Simulation summary

At the DFT-r2SCAN level, Rh3Si2 [P-3m1] shows a Rh 4d partial density of states at the Fermi level per eV per Rh atom of 0.26 and a Si 3p partial density of states at the Fermi level per eV per Si atom of 0.089.
At the DFT-r2SCAN level, hexagonal scandium nickel antimonide ScNiSb [P6_3/mmc] shows a cell volume per atom of 18.5 A^3/atom.
According to r2SCAN+rVV10, triclinic C13H8Br2ClN3O2 [P-1] has an E_hull of 326 meV/atom, a cohesive energy of 5.03 eV per atom and a volumetric mass density of 2.13 g cm⁻³.
According to r2SCAN+rVV10, HgInSCl [R3m] has a conduction-band density-of-states effective mass of 1.0 m₀, a 300 K effective density of conduction-band states N_C of 2.6e+19 cm⁻³, a splitting between the lowest and second-lowest conduction bands of 1.47 eV, a hole mass of 0.92 m₀, a m*_DOS,h of 3.5 m₀ and an effective density of states at the valence band edge at 300 K of 1.6e+20 cm⁻³.
According to DFT-HSE06, tetragonal francium sodium chloride FrNaCl2 [P4/nmm] has a theoretical direct gap E_g^dir of 5.99 eV, a theoretical band gap in the presence of spin-orbit coupling of 5.84 eV and a theoretical direct band gap with SOC of 5.87 eV.
According to r2SCAN+rVV10, triclinic NbAsO4 [P-1] has a m*_DOS,h of 4.3 m₀, an effective density of states at the valence band edge at 300 K of 2.2e+20 cm⁻³ and an energy separation ΔE to the next valence band of 0.42 eV.
According to r2SCAN+rVV10, monoclinic In4IBrCl2 [P2/m] has a m_e*[010] of 0.20 m₀, a conduction-band effective mass along a of 0.22 m₀ and an electron effective mass perpendicular to the ab plane of 0.33 m₀.
According to r2SCAN+rVV10, monoclinic sodium cerium scandium selenide Na3Ce2ScSe6 [C2/m] has a cell volume per atom of 25.8 A^3/atom.
In experiments on Cs2SnTe4 (orthorhombic), the density is 5.04 g/cm³ (single crystal, calculated from lattice parameters, X-ray). According to r2SCAN+rVV10, orthorhombic cesium tin telluride Cs2SnTe4 [Pnma] has an E_hull of 0.0 meV/atom, a cohesive energy of 2.93 eV per atom, a volumetric mass density of 5.11 g cm⁻³ and a formation energy with SOC of -0.776 eV per atom.
According to DFT-r2SCAN, tetragonal Hf-Ti-In compound Hf2TiIn [P4/mmm] has an average volume of hafnium atoms by Bader partitioning of 20.3 Å3, an average volume of titanium atoms by Bader partitioning of 15.1 Å3 and an average volume of indium atoms by Bader partitioning of 26.6 Å3.
At the DFT-r2SCAN level, Rb3AsO4 [Pnma] shows a bulk/shear modulus ratio of 2.19, a compressional wave velocity of 3.75 km s⁻¹, a sound velocity v_T (shear mode) of 2.00 km s⁻¹, a Debye velocity of 2.23 km s⁻¹, a θ_Debye of 243 K and a theoretical minimum κ_L of 0.58 W/mK.
According to DFT-r2SCAN, monoclinic Pd4Te3Se2 [C2/m] has a formation energy per atom of -0.29 eV per atom.